{"formula": "Sr-substituted wurtzite ZnO (8.33% cation-site substitution)", "case": "cell and ions relaxed to zero stress, one Zn44Sr4O48 SQS cell, single ferroelectric domain", "xc": "r2SCAN", "remark": "not checked against measurements", "piezoelectric tensor component e33 [C m⁻²]": 1.31, "piezoelectric tensor component e31 [C m⁻²]": -0.61, "piezoelectric tensor component e15 [C m⁻²]": -0.48, "clamped-film piezoelectric coefficient e31,f [C m⁻²]": -1.34}
{"formula": "rutile GeO2", "sg": "P42/mnm", "case": "Ni on Ge's site, in its lowest form at each charge", "xc": "HSE06", "remark": "not checked against measurements", "relaxation volume in charge state -1 with the Fermi level at the valence band maximum [Å3]": 2.4, "charge-state -1 relaxation volume, Fermi level pinned to the conduction band edge [Å3]": -6.0}
{"formula": "a-SiO2 (4.1 OH/nm²)", "case": "reaction O-H* + MoF6 → O-MoF5* + HF at a full inhibitor layer of butylphosphonic acid (bound by BuPO3H2 + OH* → PC4H10O3* + H2O; 3.4 per nm²), less one molecule per cell,, 1.45 nm² supercell, gas pressure 10 Pa", "xc": "transition-state theory on HSE06-D3(BJ)//r2SCAN+rVV10", "remark": "not checked against measurements; an unconfirmed saddle; one patch of a glass that a learned potential made; the slab has a lower form; with estimated vibrations", "log10 of the first-order rate constant for reaction of the adsorbed species, in s⁻¹, at 400 °C": 1.8}
{"formula": "Mo", "sg": "Im-3m", "case": "Ar trapped at a vacancy, vacancies in equilibrium, under 1 bar of Ar, if no compound forms", "xc": "r2SCAN", "remark": "not checked against measurements", "base-10 logarithm of the solid solubility of argon at 100 °C in atoms per matrix atom": -121.0, "base-10 logarithm of the solid solubility of argon at 400 °C in atoms per matrix atom": -69.8, "base-10 logarithm of the solid solubility of argon at 800 °C in atoms per matrix atom": -46.0}